Simulation summary

| formula | space group | case | functional | result |
|---|---|---|---|---|
| Al6 Co2 Ni3 Ru1 | P2/m, no. 10 | - | r2SCAN | mean density of states in a window of roughly ±0.4 eV centred on EF 0.349 states/eV per atom; spin polarization near EF 18.86 %; maximum local spin moment 0.624 μB |
| F5 In1 Zn1 | C2/c, no. 15 | neutral F vacancy (VF) (site 2 of 3), 28-atom cell | r2SCAN | mean radial shift ⟨Δr⟩ of the defect's first neighbours (negative if inward) 0.235 Å; largest atomic shift in the host crystal 0.339 Å |